{"formula": "reaction Mo(PhEt)2* → Mo(cyclo[C(CHCH3)CHCHCHCHCH])(PhEt)* + H* on Mo(110) precovered with 9.1 NH per nm²", "case": "1.75 nm² cell, PhEt: ethylbenzene", "xc": "r2SCAN+rVV10//rev-vdW-DF2", "remark": "the same calculation in rev-vdW-DF2 missed its lab check on clean surfaces' barriers; the layer rearranges into a higher form than its reference, and a lower one may exist; it binds differently on the clean surface", "transition-state destabilization relative to the clean surface, both energies referenced to the gas (positive = less stable) [eV]": 1.38}
{"formula": "the reaction Rh(acac)(cod)* → Rh(cyclo[CH2CH2CHCHCH2CHCHCH])(acac)* + H* on Rh(111) precovered with 10.2 H per nm²", "case": "1.57 nm² cell, acac: acetylacetonate, cod: 1,5-cyclooctadiene", "xc": "RPBE//rev-vdW-DF2", "remark": "it binds differently on the clean surface", "transition-state destabilization relative to the clean surface, both energies referenced to the gas (positive = less stable) [eV]": 0.59}
{"formula": "reaction Ru(cymene)(chd)* → Ru(cyclo[C(CH(CH3)2)CHCHC(CH2)CHCH])(chd)* + H* on Ru(0001) precovered with 5.7 NH per nm²", "case": "1.59 nm² cell, chd: 1,3-cyclohexadiene, cymene: p-cymene", "xc": "RPBE//rev-vdW-DF2", "remark": "it binds differently on the clean surface", "transition-state destabilization relative to the clean surface, both energies referenced to the gas (positive = less stable) [eV]": 0.88}
{"formula": "elementary step H2* → 2H* on Ir(111) with a Si precoverage of 16.5 × 10¹⁴ atoms/cm²", "case": "1.03 nm² cell", "xc": "r2SCAN+rVV10//rev-vdW-DF2", "remark": "the same calculation in rev-vdW-DF2 missed its lab check on clean surfaces' barriers; the layer has a lower arrangement that the search missed; the layer is metastable; the clean surface's value is doubtful; it binds differently on the clean surface", "transition-state destabilization relative to the clean surface, both energies referenced to the gas (positive = less stable) [eV]": 0.75}